Simulation summary

We ran revTPSS on cubic perovskite RbCaF$_3$ and found that its G (polycrystalline average) is 27.3 GPa, its polycrystalline elastic modulus E is 69.0 GPa, its ν (polycrystalline) is 0.261, its C$_{11}$ is 106 GPa, its C$_{12}$ is 19.0 GPa and its C$_{13}$ is 19.0 GPa. Measurements on it find a shear modulus of 27.28 GPa (cubic perovskite, 298 K, Hill average of measured single-crystal elastic constants, ultrasonic pulse) and a Poisson's ratio of 0.27 (perovskite, 298 K, Hill average of measured single-crystal constants, ultrasonic pulse).
We ran PBE+D3 on half-Heusler TiNiSn and found that its G (polycrystalline average) is 73.9 GPa, its polycrystalline elastic modulus E is 188 GPa, its ν (polycrystalline) is 0.270, its C$_{11}$ is 242 GPa, its C$_{12}$ is 83.4 GPa and its C$_{13}$ is 83.4 GPa. Experimentally, it has a shear modulus of 67.5 GPa (half-Heusler, isotropic polycrystal, printed as c44, RUS), a Young's modulus of 171.6 GPa (half-Heusler, polycrystal, hot-pressed, RUS) and a Poisson's ratio of 0.271 (half-Heusler, polycrystal, hot-pressed).